Simulation summary

Ge3 N8 Sn3 (R-3m, no. 166), neutral N_i, 28-atom supercell, elemental reference states by rSCAN (remark: doubtful: it includes the strain energy of another functional's geometry) -> ΔEf 3.78 eV